| formula | symmetry | case | theory | remark | result |
|---|---|---|---|---|---|
| Sc₂CrC₃ | Pbam | (100) facet, terminated by Sc (out of ScC) over Cr, C, C (out of ScC), C, 2 Sc, C and ScC | r²SCAN | - | moment within spheres of topmost atoms (Cr) 2.32 μB |
| CdSnAsP | I212121 | Pm on Cd's site | r2SCAN+rVV10 with HSE06 band edges | 4f levels left out | transition level above valence band (+1/0) 0.74 eV; transition level below conduction band (+1/0) 0.01 eV |
| AgCuAl2O4 | P-6m2 | (0001) surface, ending in half a plane of Ag over O | r²SCAN | - | outer atoms move out from slab middle (Ag) -0.39 Å |
| 27R-SiC | - | Ti replacing Si (TiSi), Wyckoff 3a (0, 0, 0.3), at the chemical potential limit that most favors the defect | r2SCAN with HSE06 band edges | - | formation energy with Fermi level in mid gap 2.24 eV |